Task: estimate the r2SCAN+rVV10 result for monoclinic ZnC4H2O4·2H2O (space group No. 14).
Answer: bulk modulus K 42 GPa

Task: estimate the DFT (r2SCAN) result for trigonal Mn4RuSi3 (space group No. 162).
Answer: average volume per atom 13.3 Å^3/atom